Calculated properties

- Fm3̄m Ag (110)/Immm LiC (112), coincidence cell 4: r²SCAN+rVV10 shortest distance across 2.19 Å, interface dipole 1.11 eV
- P6₃/mmc Ta₂GaC (0001)/R3̄m CaCN₂ (011̄2): r²SCAN+rVV10 shortest distance across 2.18 Å, interface dipole 2.65 eV
- Fm3̄m Pt (111)/I4̄2d CuPN₂ (110): r²SCAN+rVV10 shortest distance across 2.06 Å, interface dipole 0.503 eV
- P6₂22 TaGe₂ (0001)/P3̄c1 Mg₄Nb₂O₉ (0001): r²SCAN+rVV10 shortest distance across 2.12 Å, interface dipole 2.07 eV
- P6₃/mmc NiSb (101̄0)/P4̄3m Cu₃NbSe₄ (100): r²SCAN+rVV10 shortest distance across 2.48 Å
- Fm-3m Pd(111) on P42/mnm GeO2(100): r²SCAN+rVV10 shortest distance across 2.17 Å, interface dipole -0.828 eV
- Fd3̄m LaMg₂ (110)/P4̄m2 CdZnTe₂ (112) [zincblende (110)]: r²SCAN+rVV10 shortest distance across 2.63 Å, interface dipole -1.05 eV
- P-6m2 MoP(0001) on Pbca PdS2(001): r²SCAN+rVV10 shortest distance across 2.36 Å, interface dipole -0.679 eV
- P6/mmm YbSi₂ (101̄1)/P4̄m2 Ga₂AsP (100) [zincblende (110)]: r²SCAN+rVV10 shortest distance across 2.56 Å, interface dipole -0.817 eV
- I4/mcm CuAl₂ (101)/I4̄2d AgInSe₂ (101): r²SCAN+rVV10 shortest distance across 2.39 Å, interface dipole -0.114 eV
- Pnma Bi₂S₃ (100)/Fd3̄m Si (100), coincidence cell 3: r²SCAN+rVV10 shortest distance across 2.13 Å, interface dipole -0.0105 eV
- Pa3̄ CoS₂ (100)/I4₁/amd BaCu₂O₂ (001): r²SCAN+rVV10 shortest distance across 2.18 Å, interface dipole 1.53 eV